Computed values

formula	case	functional	remark	net number of Rh atoms deposited per unit area per cycle at 100 °C [atoms/nm²]
two-step thermal ALD of Rh on Rh(211), with a [RhCl(CO)2]2 dose followed by a H2O dose	doses: 10 Pa for 2 s then 100 Pa for 10 s, with 5 s purges	a mean-field microkinetic model on RPBE//rev-vdW-DF2 (worse than guessing on published processes)	this model missed its lab check; every site acts as a step edge in the model; the model has no sink for the precursor's carbon, so any that stays limits growth; no growth of Rh; that may be false, as this functional puts deposition too far uphill	0.011